Computed values

- layered hexagonal (held flat) Al0.67Sc0.33N with Mg on 2.08% of the cation sites and Si on 2.08% of the cation sites, stress-free, one quasi-random Al30Sc16SiMgN48 cell: r2SCAN+rVV10 ECN of Al 4.6, mean bond distance of Al to its bonded neighbours 1.977 Å, ECN of Sc 4.9, mean bond distance of Sc to its bonded neighbours 2.109 Å, ECN of Mg 4.6, mean bond distance of Mg to its bonded neighbours 2.111 Å
- planar-constrained hexagonal h-AlN with 16.7% of the cations replaced by Mg and 16.7% by Zr, film constrained in plane to the (0001) net of the wurtzite phase, equibiaxial strain -2%, alloy modeled by one Al32Mg8Zr8N48 SQS: r2SCAN+rVV10 ECN of Al 3.3, mean bond distance of Al to its bonded neighbours 1.804 Å, ECN of Mg 3.5, mean bond distance of Mg to its bonded neighbours 1.946 Å, ECN of Zr 4.0, mean bond distance of Zr to its bonded neighbours 2.015 Å